First-principles data

* Al9NiRu2Nb4 in No. 99: PET-OMat-S (machine-learned potential) lowest q = 0 optical phonon frequency ν_opt (minus sign if imaginary) 46.39 cm-1
* K2LiP in Cmcm: PET-MAD-S 1.6 (machine-learned potential) lowest q = 0 optical phonon frequency ν_opt (minus sign if imaginary) 77.27 cm-1
* ScInGe2O7 in No. 5: MACE-MPA-0+D3(BJ) (machine-learned potential) lowest q = 0 optical phonon frequency ν_opt (minus sign if imaginary) 28.13 cm-1
* Mg3Y3AuSi2 in P-62m: PBEsol lowest q = 0 optical phonon frequency ν_opt (minus sign if imaginary) 99.04 cm-1
* Pt2Pd2Fe5 in C2/m: MACE-MPA-0 (machine-learned potential) lowest q = 0 optical phonon frequency ν_opt (minus sign if imaginary) 87.99 cm-1
* W4Ti in No. 87: HISS lowest q = 0 optical phonon frequency ν_opt (minus sign if imaginary) 159.2 cm-1
* Ni4Pd3Mn in No. 71: MACE-MPA-0 (machine-learned potential) lowest q = 0 optical phonon frequency ν_opt (minus sign if imaginary) 107.1 cm-1
* half-Heusler NiTiGe in No. 216: SevenNet-l3i5 (machine-learned potential) lowest q = 0 optical phonon frequency ν_opt (minus sign if imaginary) 234.1 cm-1